First-principles data

orthorhombic Ba$_{2}$Rh$_{2}$Zn in Immm
functional: r²SCAN
mean Bader effective charge Q$_{B}$ of Ba: 1.07 e
mean Bader effective charge Q$_{B}$ of Rh: -1.07 e
mean Bader effective charge Q$_{B}$ of Zn: -0.01 e

monoclinic LaFeGe$_{2}$O$_{7}$ in P2$_{1}$/c
functional: r²SCAN+U
mean Bader effective charge Q$_{B}$ of La: 2.27 e
mean Bader effective charge Q$_{B}$ of Fe: 1.95 e
mean Bader effective charge Q$_{B}$ of Ge: 2.47 e
mean Bader effective charge Q$_{B}$ of O: -1.31 e

triclinic Nb(AsF$_{6}$)F$_{4}$ in P$\bar{1}$
functional: r²SCAN+rVV10
mean Bader effective charge Q$_{B}$ of Nb: 3.11 e
mean Bader effective charge Q$_{B}$ of As: 3.26 e
mean Bader effective charge Q$_{B}$ of F: -0.64 e

C12H26Br2N2O2 in P-1
functional: r²SCAN+rVV10
mean Bader effective charge Q$_{B}$ of C: 0.19 e
mean Bader effective charge Q$_{B}$ of H: 0.15 e
mean Bader effective charge Q$_{B}$ of O: -1.19 e
mean Bader effective charge Q$_{B}$ of N: -1.12 e
mean Bader effective charge Q$_{B}$ of Br: -0.73 e

rhombohedral GeS in R3m
functional: r²SCAN+rVV10
mean Bader effective charge Q$_{B}$ of Ge: 0.86 e
mean Bader effective charge Q$_{B}$ of S: -0.86 e

tetragonal Ca$_{5}$Ga in P4/mmm
functional: r²SCAN
mean Bader effective charge Q$_{B}$ of Ca: 0.42 e
mean Bader effective charge Q$_{B}$ of Ga: -2.09 e

orthorhombic Mg$_{8}$In$_{2}$Ga in Immm
functional: r²SCAN
mean Bader effective charge Q$_{B}$ of Mg: 1.32 e
mean Bader effective charge Q$_{B}$ of In: -3.55 e
mean Bader effective charge Q$_{B}$ of Ga: -3.42 e

Pt3Si in C2/m
functional: r²SCAN
mean Bader effective charge Q$_{B}$ of Pt: -0.59 e
mean Bader effective charge Q$_{B}$ of Si: 1.78 e

monoclinic Tl$_{3}$Ba$_{2}$NpTe$_{6}$ in C2/m
functional: r²SCAN+rVV10
mean Bader effective charge Q$_{B}$ of Tl: 0.47 e
mean Bader effective charge Q$_{B}$ of Ba: 1.39 e
mean Bader effective charge Q$_{B}$ of Np: 1.68 e
mean Bader effective charge Q$_{B}$ of Te: -0.98 e

monoclinic Ta$_{4}$Ru$_{5}$Rh in C2/m
functional: r²SCAN
mean Bader effective charge Q$_{B}$ of Ta: 1.36 e
mean Bader effective charge Q$_{B}$ of Ru: -0.90 e
mean Bader effective charge Q$_{B}$ of Rh: -0.94 e

monoclinic Sc$_{4}$Hf$_{4}$Zr in C2/m
functional: r²SCAN
mean Bader effective charge Q$_{B}$ of Sc: 0.96 e
mean Bader effective charge Q$_{B}$ of Hf: -1.05 e
mean Bader effective charge Q$_{B}$ of Zr: 0.38 e

BaMg9Ga3 in C2/m
functional: r²SCAN
mean Bader effective charge Q$_{B}$ of Ba: 0.95 e
mean Bader effective charge Q$_{B}$ of Mg: 0.97 e
mean Bader effective charge Q$_{B}$ of Ga: -2.92 e

tetragonal La$_{8}$RuRh$_{5}$ in I$\bar{4}$
functional: r²SCAN
mean Bader effective charge Q$_{B}$ of La: 1.22 e
mean Bader effective charge Q$_{B}$ of Ru: -1.69 e
mean Bader effective charge Q$_{B}$ of Rh: -1.61 e

orthorhombic Ca$_{2}$ZnAs$_{2}$ in Ibam
functional: r²SCAN
mean Bader effective charge Q$_{B}$ of Ca: 1.44 e
mean Bader effective charge Q$_{B}$ of Zn: 0.35 e
mean Bader effective charge Q$_{B}$ of As: -1.61 e

orthorhombic SrMg$_{6}$Ag$_{6}$ in Immm
functional: r²SCAN
mean Bader effective charge Q$_{B}$ of Sr: 1.31 e
mean Bader effective charge Q$_{B}$ of Mg: 1.23 e
mean Bader effective charge Q$_{B}$ of Ag: -1.44 e

monoclinic CsMgZnCl$_{5}$ in C2/c
functional: r²SCAN+rVV10
mean Bader effective charge Q$_{B}$ of Cs: 0.87 e
mean Bader effective charge Q$_{B}$ of Mg: 1.75 e
mean Bader effective charge Q$_{B}$ of Zn: 1.19 e
mean Bader effective charge Q$_{B}$ of Cl: -0.76 e